Calculated properties

compound & symmetry & case & theory & remark & result \\
\hline
Nb$_2$FePt$_3$ & #166 & - & PBEsol & not the ground state & calculated density 14.86 g/cm³; mean nearest-neighbour distance 2.629 Å; lattice parameter a 5.180 Å; lattice parameter c 11.93 Å; mean Nb-site bond distance (CN = 16) 3.010 Å \\
MnFe$_2$Ni$_9$ & #65 & ε$_{biax}$ = -1% in the (001) plane & PET-OMat-S (machine-learned potential) & - & V/N 11.0 Å3/atom \\
PbMgSSe & #25 & - & PET-OMat-S (machine-learned potential) & - & softest optical mode frequency at q = 0 (negative if unstable) 69.86 1/cm \\
La$_4$Hf$_3$O$_{12}$ & #148 & - & MACE-MPA-0 (machine-learned potential) & - & B$_0$ 146 GPa \\